First-principles data

Compound  Functional  Remark  Result
CH2CC adsorbed on the Ru(10-15) surface  optB88-vdW//rev-vdW-DF2  the same calculation in rev-vdW-DF2 missed its lab check  reaction energy of formation from gaseous CH4 and gaseous H2 2.22 eV
MoO(OH)I2 adsorbed on the Mo(111) surface  RPBE//rev-vdW-DF2  the same calculation in rev-vdW-DF2 missed its lab check  E_form using solid Mo and HI, H2O and H2 gases as references -5.90 eV